Computed values

## bare W(110), reaction Mo(cht)(CO)3 → Mo(cht)(CO)2* + CO* (Mo(cht)(CO)3 = tricarbonyl(cycloheptatriene)molybdenum) at a full inhibitor layer of acetic acid (bound by AcOH → C2H3O2* + ½ H2; 7.4 per nm²), 1.48 nm² cell, gas at 10 Pa
transition-state theory on rev-vdW-DF2//r2SCAN+rVV10 results
remark: not checked against measurements; from a constrained structure, not a true saddle; with estimated vibrations
log k (base 10, k in s⁻¹) for the surface reaction from the adsorbed state at 250 °C: -53.9

## a-InGaZnO4 (cooling rate 270 K/ps), In atom (bonded to 5 O at 2.08 to 2.25 Å), defect-free, quenched sample 5
LAK on r2SCAN geometries results
remark: such values missed their lab check, which had only other elements; a learned potential made the glass
indium-115 quadrupolar coupling C_Q: 243 MHz